Simulation summary

According to r2SCAN+SOC, La<sub>2</sub>Ru<sub>2</sub>GeSi (No. 99) (at 6 GPa) has a calculated band gap of 0.0 eV.
At the DD-r2SCANH level, CaPdH<sub>6</sub> (No. 166) shows a calculated band gap of 2.7 eV.
At the DFT-r2SCAN level, IrTaO<sub>4</sub> (No. 109) shows a lowest optical phonon at the zone centre (negative if imaginary) of 116.4 cm⁻¹, a mean electronic relative permittivity of 7.790 and a long-wavelength refractive index (mean over directions) of 2.791.
As measured, LaFeO3 (orthorhombic, Pnma) has a density of 6.63 g/cm³. At the DFT-r2SCAN level, rhombohedral LaFeO<sub>3</sub> shows a lattice constant a of 5.611 Å, a lattice constant c of 13.44 Å, a density of 6.600 g/cm³, a mean distance to the nearest neighbour of 2.088 Å and a mean distance from La to its 9 nearest neighbours of 2.662 Å.
At the optB88-vdW level, CdPb4Te5 (I4/mmm) (remark: doubtful: the gap is so narrow that the bands may be inverted) shows a mean electron effective mass of 0.15 electron masses.
At the DFT-PBEsol level, In<sub>2</sub>SiO<sub>5</sub> (No. 63) shows a formation energy of -1.9 eV per atom.
At the MACE-MPA-0 (machine-learned potential) level, BaPtP<sub>2</sub> (No. 10) shows a shear modulus (Hill average) of 30.49 GPa, a Young's modulus (Hill average) of 80.36 GPa, a Poisson's ratio (Hill average) of 0.318, a longitudinal speed of sound in a polycrystal of 4.058 km/s, a transverse speed of sound in a polycrystal of 2.097 km/s and an elastic Debye temperature of 243.6 K.
At the DFT-PBEsol level, MgZn<sub>2</sub>O<sub>3</sub> (No. 119) (-2% biaxial strain in the (001) plane) shows a volume of 12 Å³ per atom.
According to DFT-r2SCAN, GeSi<sub>10</sub>C (No. 156) (+1.5% biaxial strain in the (11-20) plane) has an energy relative to the unstrained cell of 5.459 meV/atom and a mean in-plane stress, positive in tension of 3.142 GPa.
At the DFT-PBEsol level, HfTaNbIr (No. 216) shows a formation energy of -0.4 eV per atom.
At the DFT-r2SCAN level, rhombohedral Al<sub>4</sub>C<sub>3</sub> (No. 166) (-1% biaxial strain in the (10-10) plane) shows an energy relative to the unstrained cell of 2.795 meV/atom and a mean in-plane stress, positive in tension of -3.956 GPa.
According to PBEsol on HSE06 bands + SOC, zinc-blende MgSe (No. 216) (+1.6% biaxial strain in the (001) plane) has an electron mobility at 300 K (mean over directions) of 312.6 cm²/(V s), an electron mobility at 300 K (in the strained plane, on average) of 313.4 cm²/(V s), an electron mobility at 300 K (normal to the strained plane) of 311.0 cm²/(V s), a hole mobility at 300 K (mean over directions) of 19.41 cm²/(V s), a hole mobility at 300 K (in the strained plane, on average) of 16.46 cm²/(V s) and a hole mobility at 300 K (normal to the strained plane) of 25.30 cm²/(V s).